| Compound | Theory | Remark | Gravimetric density [g cm⁻³] | Young's modulus E [GPa] | Mean cationic coordination number ⟨CN⟩ | Bond length (mean) [Å] | Formation energy relative to the pure elements [eV per atom] |
|---|---|---|---|---|---|---|---|
| amorphous tantalum aluminum bismuth oxide (Ta0.59Al0.28Bi0.13O2.09) | r²SCAN+rVV10 | a learned potential made the glass | 6.701 | 85.582 | 5.234 | 1.968 | -2.891 |